When tetrakis(dimethylamido)hafnium adsorbed on a full inhibitor layer of acetic acid (bound by AcOH + OH* → C2H3O2* + H2O; 5.4 per nm²), less one molecule per cell, on amorphous Al2O3 with 7.2 OH per nm² (1.11 nm² cell) is calculated with r2SCAN+rVV10 (remark: one patch of a glass that a learned potential made; the reference layer relaxed to a lower form; the slab has a lower form), the nearest-neighbour distance from the molecule's Hf to inhibitor O is 2.37 Å, the height of the precursor Hf atom above the topmost heavy atom of the undisturbed layer is 1.6 Å and the net molecular charge in the adsorbed state (Bader partitioning) is 0.05 e.
When the reaction C5H5* + H* → CpH (ligand's removal by adsorbed hydrogen; following CpH → C5H5* + H*) on bare Ru(0001) (1.01 nm² cell) is calculated with transition-state theory on r2SCAN+rVV10 (remark: not checked against measurements; the products lie above the transition state), the decadic logarithm of the kinetic constant for passing over the barrier, k in s⁻¹, at 100 °C is 1.2, the decadic logarithm of the kinetic constant for passing over the barrier, k in s⁻¹, at 200 °C is 3.7, the decadic logarithm of the kinetic constant for passing over the barrier, k in s⁻¹, at 300 °C is 5.4 and the decadic logarithm of the kinetic constant for passing over the barrier, k in s⁻¹, at 400 °C is 6.6.
When an O atom (bonded to 2 In and 1 Ga; 2.12 Å from the defect) at an O vacancy (charge +2; the missing O was bonded to 1 In and 2 Ga; nearest metals In at 2.2 Å, Ga at 2.2 Å, Ga at 2.3 Å, In at 3.4 Å and Zn at 3.4 Å) in amorphous multicomponent oxide with In, Ga and Zn cations in a mole ratio of 2:3:1 is calculated with DFT (r2SCAN) (remark: not checked against measurements; a learned potential made the glass; without the cell's charged background, about 0.2 eV higher per unit of positive charge; with the core hole its sign may differ), the initial-state O 1s core-level shift (CLS) from the mean O binding energy in the defect-free film is 0.31 eV and the O 1s binding energy shift without final-state effects, relative to the same atom in the absence of the defect is 0.48 eV.
We ran B2GP-PLYP-D3(BJ)//ωB97X-D3(BJ) on gaseous GeFCl2 (name: dichlorofluorogermyl radical) (remark: not checked against measurements) and found that its vertical ionization energy is 10.06 eV, its adiabatic ionization potential is 8.86 eV, its electron affinity at the fixed neutral geometry is 2.87 eV, its electron affinity (adiabatic) is 3.80 eV and its VDE of the anion is 4.46 eV.
When a C atom (bonded to 3 H and Si; one of 2 alike) of gaseous dimethoxydimethylsilane (SiMe2(OMe)2) (one molecule in free space) is calculated with PBEsol ΔSCF on r2SCAN+rVV10 geometries, the C 1s binding energy (referenced to the vacuum level, calibrated to one measured line) is 289.98 eV and the C 1s XPS peak shift in binding energy, referenced to C with 4 bonded H neighbours in CH4 vapour is -0.86 eV.
When the solution-phase reaction H2O2 + SiH(SiH3)2(OSiH3) → H2O + Si(OH)(SiH3)2(OSiH3) (solvent: water) (non-ionized species at 1 mol·L⁻¹ in pure water, solvent not modeled explicitly) is calculated with DLPNO-CCSD(T)/CBS//B3LYP-D4 plus ωB97M-V/SMD solvation (remark: checked against only a few measurements), the Gibbs free energy change for the reaction at 25 °C is -441.8 kJ/mol.
When tetragonal hafnium dihydride (structure optimized with r2SCAN) is calculated with PBEsol + Boltzmann transport with a constant relaxation time (remark: the same calculation in r2SCAN missed its lab check on Hall coefficients for a constant mean free path), the initial slope dρ_H/dB of the ordinary Hall resistivity for B ∥ a at 295 K (negative if electron-like) is -5.08 ×10⁻¹⁰ m³/C, the ordinary Hall resistivity per unit field ρ_H/B at 295 K for weak B along c (negative for electron-like conduction) is -11.0 ×10⁻¹⁰ m³/C and the ordinary ⟨R_H⟩ (295 K, B → 0, orientation average) is -7.04 ×10⁻¹⁰ m³/C.
When an O atom (bonded to 1 In, 1 Ga and 1 Zn; 2.77 Å from the defect) at an O vacancy holding one H (charge +1; as H on metal; the missing O was bonded to 1 In and 2 Ga; nearest metals In at 1.9 Å, Ga at 2.4 Å, Ga at 2.7 Å, Zn at 3.2 Å and Zn at 3.3 Å) in amorphous multicomponent oxide with In, Ga and Zn cations in a mole ratio of 2:1:1 is calculated with HSE06 on r2SCAN geometries (remark: such values missed their lab check; a learned potential made the glass), the C_Q (e²qQ/h) of ¹⁷O is 5.35 MHz.
When gaseous CrI3 (name: chromium triiodide) is calculated with PBE0-D3(BJ)//ωB97X-D3(BJ) (remark: not checked against measurements; probably a little low, as the bonds to iodine come out too short), the electron affinity at the fixed neutral geometry is 3.44 eV and the VDE of the anion is 4.10 eV.
When RhCl(CO) + HI → RhHClI(CO) (gas phase, oxidative addition) is calculated with ωB97M-V//ωB97X-D3(BJ), the Eckart tunneling correction factor for the highest transition state on the singlet pathway at 100 °C is 1, the Eckart tunneling correction factor for the highest transition state on the singlet pathway at 200 °C is 1, the Eckart tunneling correction factor for the highest transition state on the singlet pathway at 300 °C is 1 and the Eckart tunneling correction factor for the highest transition state on the singlet pathway at 400 °C is 1.
We ran harmonic transition-state theory on r2SCAN+rVV10//rev-vdW-DF2 on the reaction Rh(CH2CHCHCH2)(Cp)* → Rh(CH2CHCHCH2)* + (Cp)* on Rh(211) (remark: the same calculation in rev-vdW-DF2 missed its lab check on barriers; no saddle, and the path may rise further; the slab's lower magnetic state isn't used) and found that its log10 of the rate constant of the forward reaction in s⁻¹ at 200 °C is 11.6, its log10 of the rate constant of the forward reaction in s⁻¹ at 300 °C is 11.9, its log10 of the rate constant of the forward reaction in s⁻¹ at 400 °C is 12.0, its log10 of the site-normalized backward rate constant in s⁻¹ at unit coverages, 300 °C is 1.9 and its reactive sticking coefficient at 300 °C (log10) is 0.0.
When an isolated pair of neutral H and Mg atoms (lowest electronic state found) is calculated with scalar-relativistic r2SCAN, the E(next) − E(lowest) for the electron configurations found at R = 0.05 Å is 0.17 eV, the E(next) − E(lowest) for the electron configurations found at R = 0.07 Å is 0.28 eV, the E(next) − E(lowest) for the electron configurations found at R = 0.1 Å is 0.44 eV, the E(next) − E(lowest) for the electron configurations found at R = 0.125 Å is 0.53 eV, the E(next) − E(lowest) for the electron configurations found at R = 0.15 Å is 0.57 eV and the E(next) − E(lowest) for the electron configurations found at R = 0.2 Å is 0.57 eV.